HSE06 run on calcite-type VBO3 in R-3c, (10-11) surface, ending in half a plane of BO over O, from the bulk band edges finished: IP = 7.15 eV
HSE06 run on weberite-type Gd3NbO7 in C2221, (011) surface, O termination above O and O, from the bulk band edges finished: IP = 7.04 eV
HSE06 run on Ga2GeNa2Se6 in Fdd2, (100) surface, Se termination above Na, from the bulk band edges finished: IP = 6.49 eV
r²SCAN run on O8RbV3 in P21/m, (011) surface, O termination above O and O, from the bulk band edges finished: IP = 7.70 eV
r2SCAN+rVV10 run on Cl12Cs4SbTl in I41/amd, (112) surface, Cs2Cl6 termination above TlSb, from the bulk band edges finished: IP = 6.54 eV
HSE06 run on Al2As2CaO7 in R32, (10-11) surface, half a plane of Ca termination above O, from the bulk band edges finished: IP = 6.32 eV
r²SCAN run on Nb4O5 in P42/nmc, (001) surface, 2 Nb termination above 5 O, from the bulk band edges finished: IP = 4.11 eV
HSE06 run on cubic Cl3MnRb, (100) surface, half a plane of RbCl termination above MnCl2, from the bulk band edges finished: IP = 6.86 eV
r2SCAN+rVV10 run on Ag2AlInSe4 in I-4, (110) surface, AgAlSe2 termination above Se, from the bulk band edges finished: IP = 5.88 eV
HSE06 run on N2ScY in P4/mmm, (001) surface, YN termination above ScN, from the bulk band edges finished: IP = 2.97 eV
HSE06 run on double perovskite Ca2NiO6W, (001) surface, half a plane of Ca2O2 termination above 2 O, from the bulk band edges finished: IP = 5.01 eV
r²SCAN run on Ir3Si7 in Im-3m, (211) surface, 4 Si termination above 2 Si, from the bulk band edges finished: IP = 5.02 eV